Simulation summary

Task: estimate the r²SCAN result for the Si-rich antiphase boundary on (1 1 1) with displacement vector 1/2[1 0 0] in fluorite NiSi2 (remark: not checked against measurements).
Answer: specific energy of the antiphase boundary, referenced to an elemental silicon reservoir 1.001 J/m²